Calculated properties

| crystal | symmetry | theory | E_form [eV per atom] |
|---|---|---|---|
| K2PtSb2 | Cmcm | r2SCAN+D3(BJ)-ATM | -0.57 |
| KPtO6I | P312 | PBEsol | -0.83 |